second transition state in the aqueous cleavage of the Zr-N bond of Zr(OH)3-NHZr(OH)3 (a cluster model of the oxidised surface of a nitride of Zr) by H2O2 (keeping its O-O bond), 3 further explicit waters, etchant at 1 mol/L, a path on which the metal first binds the new group; at this point: 2 H transfers by B3LYP-D4/C-PCM => Zr–N distance to the leaving group 2.364 Å, absolute value of the imaginary frequency 228 cm-1
gaseous Zr(NMe2)3⁺, singlet, cation of: tris(dimethylamido)zirconium by ωB97X-D3(BJ) => distance from central Zr to ligand N 1.980 Å, θ_N-Zr-N 113 deg
gaseous Zr(NMe2)2(OH), name: bis(dimethylamido)(hydroxo)zirconium by ωB97X-D3(BJ) => distance from central Zr to ligand N 2.042 Å, distance between the zirconium and oxygen atoms 1.952 Å, θ_N-Zr-N 122 deg, θ_min(N–Zr–O) 115 deg, θ_max(N–Zr–O) 123 deg
the first transition state in the aqueous cleavage of the Zr-N bond of Zr(OH)3-NHZr(OH)3 (a cluster model of the oxidised surface of a nitride of Zr) by HF, 3 further explicit waters, etchant at 1 mol/L, a path on which the metal first binds the new group; at this point: Zr-F forms by B3LYP-D4/C-PCM => Zr–N distance to the leaving group 2.207 Å, absolute value of the imaginary frequency 108 cm-1, length of the forming Zr–F bond 3.006 Å, entering group–reaction centre–leaving group angle 70 deg
third transition state in the aqueous cleavage of the Zr-N bond of Zr(OH)3-NHZr(OH)3 (a cluster model of the oxidised surface of a nitride of Zr) by H2O2 (keeping its O-O bond), 3 further explicit waters, etchant at 1 mol/L, a path on which the metal first binds the new group; at this point: Zr-O forms and H transfer by B3LYP-D4/C-PCM => Zr–N distance to the leaving group 2.362 Å, absolute value of the imaginary frequency 465 cm-1, length of the forming Zr–O bond 2.176 Å, entering group–reaction centre–leaving group angle 84 deg
the transition state in the aqueous cleavage of the Zr-N bond of ZrF3-NHZr(OH)3 (a cluster model of the oxidised surface of a nitride of Zr) by OH⁻, 3 further explicit waters, etchant at 1 mol/L, hydrolysis; at this point: Zr-N breaks by B3LYP-D4/C-PCM => Zr–N distance to the leaving group 3.642 Å, absolute value of the imaginary frequency 46 cm-1
second intermediate in the aqueous cleavage of the Zr-N bond of Zr(OH)3-NHZr(OH)3 (a cluster model of the oxidised surface of a nitride of Zr) by HF2⁻, 3 further explicit waters, etchant at 1 mol/L, a path on which the metal first binds the new group; at this point: with the bond whole and a new group other than water on the metal by B3LYP-D4/C-PCM => Zr–N distance to the leaving group 2.293 Å
gaseous Zr(NCO)(OMe)3⁺, doublet, cation of: (isocyanato)trimethoxozirconium by ωB97X-D3(BJ) => distance between the zirconium and nitrogen atoms 2.022 Å, minimum center–ligand bond length r(Zr–O) 1.874 Å, center-to-ligand d_max(Zr–O) 2.222 Å, θ_min(N–Zr–O) 102 deg, θ_max(N–Zr–O) 114 deg, narrowest O–Zr–O angle 105 deg
intermediate in the aqueous cleavage of the Zr-N bond of ZrF3-NHZr(OH)3 (a cluster model of the oxidised surface of a nitride of Zr) by HF with H3O⁺, 3 further explicit waters, etchant at 1 mol/L, its parts already together, a path on which the metal first binds the new group; at this point: with the bond whole and a new group other than water on the metal by B3LYP-D4/C-PCM => Zr–N distance to the leaving group 2.308 Å, Zr-O bond length (entering group) 2.267 Å, entering group–reaction centre–leaving group bond angle 93 deg
gaseous Zr(NEtMe)2⁻, doublet, anion of: bis(ethylmethylamido)zirconium by ωB97X-D3(BJ) => distance from central Zr to ligand N 2.073 Å, θ_N-Zr-N 131 deg
gaseous Zr(NHtBu)4 by PBE0-D3(BJ) => central-atom-to-ligand Zr-N distance 2.057 Å, IAO atomic charge at the Zr centre 1.42 e, Bader charge of the central Zr atom 2.45 e
second transition state in the aqueous cleavage of the Zr-N bond of Zr(OH)3-NHZr(OH)3 (a cluster model of the oxidised surface of a nitride of Zr) by F⁻, 3 further explicit waters, etchant at 1 mol/L, a path on which the metal first binds the new group; at this point: Zr-N breaks by B3LYP-D4/C-PCM => Zr–N distance to the leaving group 3.271 Å, absolute value of the imaginary frequency 110 cm-1
gas-phase reaction Zr(N(CH3)2)4 + Si(NH2)4 → Zr(NHSi(NH2)3)(N(CH3)2)3 + HN(CH3)2, second reactant: a molecular model of an amino group; surface modeled: silicon nitride by ωB97X-D3(BJ) (remark: the new group bends back onto the metal, which a surface may not allow) => length of the new zirconium–nitrogen bond in the first reaction product 2.11 Å, Mayer bond order (MBO) of the newly formed Zr–N bond in the first product 0.81, Hirshfeld charge q(Zr) in the first product 0.66 e
product complex of the gas-phase reaction Zr(N(CH3)2)4 + SiH(NH2)3 → ZrH(N(CH3)2)3 + Si(NH2)3(N(CH3)2), singlet; second reactant: a molecular model of a hydride on nitride; surface modeled: silicon nitride by ωB97X-D3(BJ) => Zr-N bond length (bond that breaks during the reaction) 2.37 Å, zirconium-nitrogen bond order from Mayer analysis for the bond that the reaction breaks 0.35, Si-H bond length (bond that breaks during the reaction) 1.72 Å, silicon-hydrogen bond order from Mayer analysis for the bond that the reaction breaks 0.49, Zr-H bond distance (bond that forms during the reaction) 2.03 Å, MBO(Zr–H) for the bond formed during the reaction 0.38
gaseous Zr(NMe2)2⁻, doublet, anion of: bis(dimethylamido)zirconium by ωB97X-D3(BJ) => distance from central Zr to ligand N 2.086 Å, θ_N-Zr-N 129 deg
gas-phase reaction Zr(N(CH3)2)4 + SiH3NHSiH3 → Zr(N(SiH3)2)(N(CH3)2)3 + HN(CH3)2, second reactant: a molecular model of an imide bridge; surface modeled: silicon nitride by ωB97X-D3(BJ) => length of the new zirconium–nitrogen bond in the first reaction product 2.10 Å, Mayer bond order (MBO) of the newly formed Zr–N bond in the first product 0.75, Hirshfeld charge q(Zr) in the first product 0.69 e, length of the new hydrogen–nitrogen bond in the second reaction product 1.01 Å, MBO(H–N) for the new bond in the second product 0.98
gaseous Zr(NMe2)⁻, triplet, anion of: (dimethylamido)zirconium by ωB97X-D3(BJ) => distance between the zirconium and nitrogen atoms 2.079 Å
gaseous Zr(NEt2)(OMe)3 by PBE0-D3(BJ) => central-atom-to-ligand Zr-N distance 2.046 Å, shortest Zr-O distance, centre to ligand 1.922 Å, maximum Zr-O distance between the central atom and its ligands 1.933 Å, IAO atomic charge at the Zr centre 1.54 e, Bader charge of the central Zr atom 2.58 e
gaseous Zr(NMe2)4 by PBE0-D3(BJ) => central-atom-to-ligand Zr-N distance 2.047 Å, IAO atomic charge at the Zr centre 1.39 e, Bader charge of the central Zr atom 2.39 e
the third transition state in the aqueous cleavage of the Zr-N bond of Zr(OH)3-NH2 (a cluster model of the oxidised surface of a nitride of Zr) by HF2⁻, 3 further explicit waters, etchant at 1 mol/L, a path on which the metal first binds the new group; at this point: Zr-N breaks by B3LYP-D4/C-PCM => Zr–N distance to the leaving group 3.111 Å, absolute value of the imaginary frequency 101 cm-1
gaseous Zr(NMe2)4(PH3) by PBE0-D3(BJ) => central-atom-to-ligand Zr-N distance 2.059 Å, central-atom-to-ligand Zr-P distance 3.021 Å, IAO atomic charge at the Zr centre 1.33 e, Bader charge of the central Zr atom 2.40 e
transition state of the gas-phase reaction Zr(N(CH3)2)4 + HOSiH2OSiH2OH → Zr(OSiH2OSiH2OH)(N(CH3)2)3 + HN(CH3)2, singlet path; path: proton relay through the neighboring OH; second reactant: a molecular model of a pair of neighbouring silanols; surface modeled: silica by ωB97X-D3(BJ) => d(Zr–N) of the breaking bond 2.20 Å, Mayer bond order (MBO) of the Zr–N bond being broken 0.55, H-O distance (shorter breaking bond) 0.98 Å, H-O Mayer bond order (shorter breaking bond) 0.84, H-O distance (longer breaking bond) 1.10 Å, H-O Mayer bond order (longer breaking bond) 0.66
first transition state in the aqueous cleavage of the Zr-N bond of Zr(OH)3-NH2 (a cluster model of the oxidised surface of a nitride of Zr) by HF2⁻, 3 further explicit waters, etchant at 1 mol/L, a path on which the metal first binds the new group; at this point: Zr-F forms by B3LYP-D4/C-PCM => Zr–N distance to the leaving group 2.420 Å, absolute value of the imaginary frequency 116 cm-1, length of the forming Zr–F bond 2.943 Å, entering group–reaction centre–leaving group angle 126 deg
gas-phase reaction Zr(N(CH3)2)4 + cyclo[OSiH2OSiH2] → Zr(OSiH2OSiH2N(CH3)2)(N(CH3)2)3, second reactant: a molecular model of a siloxane ring of two Si; surface modeled: silica by ωB97X-D3(BJ) => reacting Zr-N bond length in reactant 1 2.05 Å, MBO of the reacting Zr–N bond in reactant 1 0.90, q(Zr) (Hirshfeld, reactant 1) 0.67 e, separation between the Si and O atoms of the second reactant's reacting bond 1.68 Å, Si-O Mayer BO (reacting bond, reactant 2) 1.06, Hirshfeld charge q(Si) at the reaction centre of the second reactant 0.5 e